DFT results

Calculations on the band of the O-H stretch of hydrogen-bonded OH bonded to Si (the higher in wavenumber of 2 such; one mode per cell) at the reacting site after the step O-H* + SiMe3(NMe2) → O-SiMe3* + HNMe2 on α-quartz SiO2(0001) with 9.7 geminal silanols per nm² (computational cell 1.4 nm² in area) with rev-vdW-DF2 (remark: such values missed their lab check in r2SCAN+rVV10; the product may have lower forms) yield a harmonic frequency ω of 3353 1/cm.